Calculated properties

crystal, symmetry, case, functional, result
Ir1 O6 Pd1 Sr3(010) slab, "C2/c, #15", "top layer Sr2O2, then Sr", r²SCAN, surface energy γ 1.1 J/m2
Heusler Co2TiAl(111) slab, "Fm-3m, #225", "top layer Co, then Al", r²SCAN, workfunction 3.8 eV